## orthorhombic MnAl6, substitutional Ge impurity at the Mn site, 1/6 substitution
MGGAC results
electronic density of states near the Fermi level (within about 0.4 eV): 0.312 states/eV per atom

## WPd8 (I4/mmm)
PET-OMAD-S (machine-learned potential) results
G_VRH: 74.27 GPa
Young's modulus E in the Hill approximation: 199.1 GPa
elastic stiffness c11: 321.4 GPa
elastic stiffness c12: 124.3 GPa
elastic stiffness c13: 176.6 GPa
elastic stiffness c33: 275.0 GPa